Crystal  Symmetry  Case  Functional  Remark  Result
sodium peroxide  P63/mmc, no. 194  (11-20) facet, 3.7 Å film  HISS  doubtful: it includes the strain energy of another functional's geometry  surface energy 0.60 J/m²
TaW3Mo4Ru4Pt4  Immm, no. 71  -  DFT-PBEsol  -  longitudinal speed of sound in a polycrystal 5.764 km/s; transverse speed of sound in a polycrystal 3.235 km/s; elastic Debye temperature 436.9 K
TiRh8  -  film, in (110) orientation,, about 11 Å thick ({100} on the underlying cubic axes), with Pt for the outermost Rh  DFT-PBEsol  -  work function 5.36 eV
NbCo2Te3  P21/m, no. 11  neutral V_Te center (next to 3 Co and 2 Nb), 24-atom cell, from the pure elements  DFT (LDA)  doubtful: it includes the strain energy of another functional's geometry  defect formation energy 3.18 eV